Computed values

zirconium oxide in Pca21, #29, Nb at the Zr position by the study of a defect in HSE06 (with r2SCAN's lattice and size correction) -> defect's donor level by HSE06, below the conduction-band bottom 1.81 eV, defect's acceptor level by HSE06, above the valence-band top 4.25 eV, defect's deepest level by HSE06, from the nearer band edge 1.81 eV
CuAu-ordered Ga2SbAs, S at the Sb position by a hydrogen-like model (on r2SCAN+rVV10's band mass) (remark: a hydrogen-like estimate) -> defect's donor level by HSE06, below the conduction-band bottom 0.00 eV, defect's deepest level by HSE06, from the nearer band edge 0.00 eV
beta-aluminium titanate, S at an interstitial site by the study of a defect in HSE06 (with r2SCAN's lattice and size correction) -> defect's donor level by HSE06, below the conduction-band bottom 1.87 eV, defect's acceptor level by HSE06, above the valence-band top 3.66 eV, defect's deepest level by HSE06, from the nearer band edge 1.87 eV
SrIn2Te2Se2 in Cccm, #66, Sc at the Sr position by the study of a defect in HSE06 (with r2SCAN+rVV10's lattice and size correction) -> defect's donor level by HSE06, below the conduction-band bottom 0.62 eV, defect's acceptor level by HSE06, above the valence-band top 2.15 eV, defect's deepest level by HSE06, from the nearer band edge 0.62 eV
Bi3SbTe6 in P21/m, #11, Se at an interstitial site by the study of a defect in HSE06 (with r2SCAN+rVV10's lattice and size correction) -> defect's donor level by HSE06, below the conduction-band bottom 0.67 eV, defect's deepest level by HSE06, from the nearer band edge 0.29 eV
InSiTe3 in P-31m, #162, Te on the In site by a hydrogen-like model (on r2SCAN+rVV10's band mass) (remark: a hydrogen-like estimate) -> defect's donor level by HSE06, below the conduction-band bottom 0.02 eV, defect's deepest level by HSE06, from the nearer band edge 0.02 eV
ZrTi2O6 in P1, interstitial S by the study of a defect in HSE06 (with r2SCAN's lattice and size correction) -> defect's donor level by HSE06, below the conduction-band bottom 1.46 eV, defect's acceptor level by HSE06, above the valence-band top 3.55 eV, defect's deepest level by HSE06, from the nearer band edge 1.78 eV
anti-K2NiF4-type Ca4As2O, Ge at the As position by the study of a defect in HSE06 (with r2SCAN's lattice and size correction) -> defect's donor level by HSE06, below the conduction-band bottom 1.64 eV, defect's acceptor level by HSE06, above the valence-band top 0.63 eV, defect's deepest level by HSE06, from the nearer band edge 0.63 eV
Cu2GaAlS4 in I-4, #82, Fe at an interstitial site by the study of a defect in HSE06 (with r2SCAN's lattice and size correction) -> defect's donor level by HSE06, below the conduction-band bottom 0.79 eV, defect's deepest level by HSE06, from the nearer band edge 0.79 eV
Ba2Nb2O7 in C2/m, #12, F at the O position by the study of a defect in HSE06 (with r2SCAN's lattice and size correction) -> defect's donor level by HSE06, below the conduction-band bottom 1.46 eV, defect's acceptor level by HSE06, above the valence-band top 5.16 eV, defect's deepest level by HSE06, from the nearer band edge 1.46 eV
fergusonite YNbO4 in C2/c, Os on Nb's site by the study of a defect in HSE06 (with r2SCAN's lattice and size correction) -> defect's donor level by HSE06, below the conduction-band bottom 2.78 eV, defect's acceptor level by HSE06, above the valence-band top 3.57 eV, defect's deepest level by HSE06, from the nearer band edge 2.54 eV
MgZn3Se4 in I-42m, Se vacancy by the study of a defect in HSE06 (with r2SCAN's lattice and size correction) -> defect's donor level by HSE06, below the conduction-band bottom 1.04 eV, defect's acceptor level by HSE06, above the valence-band top 2.64 eV, defect's deepest level by HSE06, from the nearer band edge 1.04 eV
Hf7ZrO16 in P-1, Tc on Zr's site by the study of a defect in HSE06 (with r2SCAN's lattice and size correction) -> defect's donor level by HSE06, below the conduction-band bottom 3.78 eV, defect's acceptor level by HSE06, above the valence-band top 4.34 eV, defect's deepest level by HSE06, from the nearer band edge 1.85 eV
cubic dysprosium(III) oxide, Cl at the O position by the study of a defect in HSE06 (with r2SCAN's lattice and size correction) (remark: 4f levels left out) -> defect's donor level by HSE06, below the conduction-band bottom 0.69 eV, defect's acceptor level by HSE06, above the valence-band top 5.46 eV, defect's deepest level by HSE06, from the nearer band edge 0.69 eV
monoclinic hafnium dioxide in P21/c, #14, Ti at the Hf position by the study of a defect in HSE06 (with r2SCAN's lattice and size correction) -> defect's donor level by HSE06, below the conduction-band bottom 5.08 eV, defect's acceptor level by HSE06, above the valence-band top 3.60 eV, defect's deepest level by HSE06, from the nearer band edge 2.12 eV
ScInTe3 in Cmc21, #36, Ta at the Sc position by the study of a defect in HSE06 (with r2SCAN+rVV10's lattice and size correction) -> defect's donor level by HSE06, below the conduction-band bottom 0.76 eV, defect's deepest level by HSE06, from the nearer band edge 0.38 eV
magnesium sesquicarbide in Pnnm, #58, P at an interstitial site by the study of a defect in HSE06 (with r2SCAN's lattice and size correction) -> defect's donor level by HSE06, below the conduction-band bottom 1.35 eV, defect's acceptor level by HSE06, above the valence-band top 1.13 eV, defect's deepest level by HSE06, from the nearer band edge 1.13 eV
Cd2ZnTe2Se in Cmc21, #36, Bi at the Cd position by the study of a defect in HSE06 (with r2SCAN's lattice and size correction) -> defect's donor level by HSE06, below the conduction-band bottom 0.05 eV, defect's deepest level by HSE06, from the nearer band edge 0.05 eV
Ag3AsSe4 in Pmn21, #31, Pd at the Ag position by the study of a defect in HSE06 (with r2SCAN+rVV10's lattice and size correction) -> defect's donor level by HSE06, below the conduction-band bottom 0.80 eV, defect's acceptor level by HSE06, above the valence-band top 0.95 eV, defect's deepest level by HSE06, from the nearer band edge 0.25 eV
3C-silicon carbide, Se at the C position by the study of a defect in HSE06 (with r2SCAN's lattice and size correction) -> defect's donor level by HSE06, below the conduction-band bottom 0.03 eV, defect's deepest level by HSE06, from the nearer band edge 0.32 eV
BiSbTe3 in P2/m, #10, Ni at an interstitial site by the study of a defect in HSE06 (with r2SCAN+rVV10's lattice and size correction) -> defect's donor level by HSE06, below the conduction-band bottom 0.20 eV, defect's deepest level by HSE06, from the nearer band edge 0.20 eV
Ag2HgSnS4 in Pmn21, interstitial H by a hydrogen-like model (on r2SCAN+rVV10's band mass) (remark: a hydrogen-like estimate) -> defect's donor level by HSE06, below the conduction-band bottom 0.01 eV, defect's deepest level by HSE06, from the nearer band edge 0.01 eV
Bi2O2(SO4) in C2/c, interstitial Cu by the study of a defect in HSE06 (with r2SCAN's lattice and size correction) -> defect's donor level by HSE06, below the conduction-band bottom 0.96 eV, defect's acceptor level by HSE06, above the valence-band top 3.11 eV, defect's deepest level by HSE06, from the nearer band edge 1.39 eV
molybdenum sulfide selenide in P-3m1, #164, vanadium at the Mo position by the study of a defect in HSE06 (with r2SCAN+rVV10's lattice and size correction) -> defect's donor level by HSE06, below the conduction-band bottom 1.21 eV, defect's acceptor level by HSE06, above the valence-band top 0.29 eV, defect's deepest level by HSE06, from the nearer band edge 0.29 eV